PtBr2ClI (space group C2/m, monoclinic) | HISS+SOC (remark: doubtful: it includes the strain energy of another functional's geometry) | E_mix (ref. PtCl3I and PtBr3I, both C2/m): 22.39 meV/atom